{"compound": "GaIr2Mg", "space_group": "#123", "method": "HSE06", "formation energy [eV atom⁻¹]": -0.62}
{"compound": "V4FeMo3", "space_group": "Fmmm", "method": "HSE06", "formation energy [eV atom⁻¹]": 0.07}
{"compound": "LuSe4Ta", "space_group": "#13", "method": "BEEF-vdW", "formation energy [eV atom⁻¹]": -1.00}
{"compound": "O4ScY", "space_group": "#8", "method": "r2SCAN+D3(BJ)-ATM", "remark": "doubtful: it includes the strain energy of another functional's geometry", "formation energy [eV atom⁻¹]": -3.21}
{"compound": "C4Nb2TaV", "space_group": "#25", "method": "HSE06", "formation energy [eV atom⁻¹]": -0.63}
{"compound": "molybdenum tetraphosphide (MoP4)", "space_group": "#15", "method": "HSE06", "formation energy [eV atom⁻¹]": -0.42}
{"compound": "Al2CuTa3", "space_group": "#6", "method": "LDA", "remark": "doubtful: it includes the strain energy of another functional's geometry", "formation energy [eV atom⁻¹]": -0.01}
{"compound": "At2BaCaH2O2", "space_group": "#8", "method": "r2SCAN+D3(BJ)", "formation energy [eV atom⁻¹]": -2.04}
{"compound": "Rb2LuInI6", "space_group": "Fm-3m", "method": "r2SCAN+D4", "formation energy [eV atom⁻¹]": -1.57}
{"compound": "Ge4MnTi7", "space_group": "#12", "method": "PET-OMat-S (machine-learned potential)", "formation energy [eV atom⁻¹]": -0.59}
{"compound": "ZrCoNiZn", "space_group": "F-43m", "method": "RPA@PBEsol", "remark": "doubtful: it includes the strain energy of another functional's geometry", "formation energy [eV atom⁻¹]": -0.29}
{"compound": "LiSb4Y2", "space_group": "#115", "method": "optB88-vdW", "formation energy [eV atom⁻¹]": -0.72}
{"compound": "CaS3", "space_group": "Aea2", "method": "LDA", "formation energy [eV atom⁻¹]": -1.16}
{"compound": "Al7AuLa2", "space_group": "#99", "method": "r2SCAN", "formation energy [eV atom⁻¹]": -0.56}
{"compound": "Au3Ga2Sr", "space_group": "#191", "method": "optB86b-vdW", "formation energy [eV atom⁻¹]": -0.47}
{"compound": "MgPbSSe", "space_group": "#1", "method": "PBEsol", "remark": "doubtful: it relaxed to a cell whose proportions differ from the given one's by over 8%", "formation energy [eV atom⁻¹]": -0.88}